Calculated properties

r2SCAN meta-GGA run on sodium peroxide (No. 189), (21-32) surface (remark: may be polar) finished: surface energy σ = 0.79 J/m²
r2SCAN meta-GGA run on Ag2CdSiTeS3 (No. 8), (010) surface finished: surface energy σ = 0.40 J/m²
r2SCAN meta-GGA run on Tl2LaBr5 (Pnma), (001) surface finished: surface energy σ = 0.17 J/m²
r2SCAN meta-GGA run on intermetallic Ta2MnFe3 (No. 194), (20-23) surface finished: surface energy σ = 2.95 J/m²
r2SCAN meta-GGA run on Cs5AgO2Te (No. 123), (101) surface (remark: may be polar) finished: surface energy σ = 0.24 J/m²
r2SCAN meta-GGA run on intermetallic Zr3Fe4Sn4 (No. 62), (001) surface finished: surface energy σ = 1.26 J/m²
r2SCAN meta-GGA run on intermetallic Y2MnRu3 (No. 194), (10-12) surface finished: surface energy σ = 1.80 J/m²
r2SCAN meta-GGA run on Hf5AgSn3 (P63/mcm), (0001) surface (remark: perhaps lowered by a distortion) finished: surface energy σ = 1.58 J/m²
r²SCAN+rVV10 run on TeBr (C2/m), (201) surface finished: surface energy σ = 0.17 J/m²
r2SCAN meta-GGA run on infinite-layer SrFeO2, (001) surface finished: surface energy σ = 1.17 J/m²
r2SCAN meta-GGA run on magnesium iron hexahydride (No. 225), (331) surface, no spin finished: surface energy σ = 0.87 J/m²
r2SCAN meta-GGA run on MgCu2-type CaAl2, (110) surface finished: surface energy σ = 1.06 J/m²
r²SCAN+rVV10 run on GeI2Cl2 (No. 15), (201) surface finished: surface energy σ = 0.10 J/m²
r²SCAN+rVV10 run on Mg3TeSe2 (No. 9), (010) surface finished: surface energy σ = 0.54 J/m²
r2SCAN meta-GGA run on calcium cyanate (No. 161), (11-20) surface finished: surface energy σ = 0.88 J/m²
r2SCAN meta-GGA run on intermetallic Ta2AuAl3 (No. 194), (10-10) surface finished: surface energy σ = 2.15 J/m²
r2SCAN meta-GGA run on Mg2ZnSe2S (No. 36), (310) surface finished: surface energy σ = 0.50 J/m²
r²SCAN+rVV10 run on KLi2YI6 (R3), (10-17) surface finished: surface energy σ = 0.19 J/m²
r2SCAN meta-GGA run on NbNiAl (Imma), (112) surface finished: surface energy σ = 2.53 J/m²
r2SCAN meta-GGA run on intermetallic Ti6Pd7Al16 (No. 225), (100) surface finished: surface energy σ = 1.77 J/m²
r2SCAN meta-GGA run on RbSbO2 (No. 15), (010) surface finished: surface energy σ = 0.16 J/m²
r2SCAN meta-GGA run on Si2BP (R3m), (11-23) surface finished: surface energy σ = 0.96 J/m²
r2SCAN meta-GGA run on scandium rhodium aluminum silicide Sc3RhAl3Si2 (No. 189), (10-10) surface finished: surface energy σ = 1.55 J/m²
r2SCAN meta-GGA run on Pd3Cu5 (Cmmm), (111) surface (remark: perhaps lowered by a distortion) finished: surface energy σ = 1.68 J/m²